Calculated properties

| Formula | Space group | Functional | Remark | Result |
|---|---|---|---|---|
| ML MoSSe (S side down) supported on VSe2 | - | r2SCAN+rVV10 with HSE06 band edges | this method failed a lab check: a barrier's change between two contacts, against spectra | barrier height ΦBn 0.767 eV; barrier height ΦBp 1.18 eV |
| Au3Ti/HfO2 interface | - | r2SCAN with HSE06 band edges | a learned potential made the glass; doubtful | barrier height ΦBp 3.89 eV |
| P21/c ZrO2(11-1)/Cmc21 Ag2GeS3(100) stack | - | r2SCAN+rVV10 | - | work of separation (WoS) 0.413 J/m2; shortest interatomic distance across the interface 2.38 Å; interfacial dipole shift -0.313 eV |
| Im-3m Mo(110) on Fm-3m CaO(100), fit 2 | - | r2SCAN+rVV10 with HSE06 band edges | this method failed a lab check: a barrier's change between two metals on one substrate | barrier height ΦBn 1.95 eV; barrier height ΦBp 3.36 eV |
| Fm-3m LiCl(100) on P21 HfZrO4(001) [ferroelectric hafnia (100)] | - | r2SCAN+rVV10 with HSE06 band edges | - | VBM of LiCl relative to HfZrO4 -0.129 eV; CBM of LiCl relative to HfZrO4 2.04 eV |
| Pnma PbCl2(001)/Pnma CsPbBr3(010) stack | - | r2SCAN+rVV10 with HSE06 band edges | - | VBM of PbCl2 relative to CsPbBr3 -1.57 eV; CBM of PbCl2 relative to CsPbBr3 1.02 eV |
| SnS2 on MoSi2N4 | - | r2SCAN+rVV10 | - | E_bind 16.1 meV/Å^2; interlayer separation 3.34 Å; dipole-induced potential step at the interface 0.0982 eV |
| VW3C4 | P63/mmc | r2SCAN | the crystal is unstable | reaction exothermicity with solid nickel 0.02 eV per Ni atom |